{"formula": "ZrSnGe₂Si₄O₁₆", "sg": "Cm, no. 8", "xc": "r2SCAN meta-GGA", "average distance d_avg from Sn to the 6 nearest atoms [Å]": 2.038, "average distance d_avg from Zr to the 6 nearest atoms [Å]": 2.049}
{"formula": "VSn₂O₆", "sg": "C2/m, no. 12", "xc": "r2SCAN meta-GGA", "average distance d_avg from Sn to the 6 nearest atoms [Å]": 2.072, "average distance d_avg from V to the 6 nearest atoms [Å]": 1.948}
{"formula": "Sc2SnGeSb2Te8", "sg": "Pm", "xc": "r2SCAN+rVV10", "average distance d_avg from Sn to the 6 nearest atoms [Å]": 3.108, "average distance d_avg from Ge to the 6 nearest atoms [Å]": 3.037}
{"formula": "Ni₂CuAgInSn", "sg": "Amm2, no. 38", "xc": "r2SCAN meta-GGA", "average distance d_avg from Sn to the 6 nearest atoms [Å]": 2.600}